crystal  system  method  remark  r_min at 1 eV [Å]  r_min at 3 eV [Å]  r_min at 10 eV [Å]  r_min at 30 eV [Å]  r_min at 100 eV [Å]  r_min at 300 eV [Å]
isolated neutral B–Lu diatomic system  collision: head-on, energy: CM frame, electronic state: lowest found  scalar-relativistic LDA  not checked against measurements  1.570  1.449  1.246  1.037  0.811  0.604
isolated neutral Al–Pd diatomic system  collision: head-on, energy: CM frame, electronic state: lowest found  scalar-relativistic r2SCAN  not checked against measurements  1.650  1.578  1.427  1.232  0.993  0.756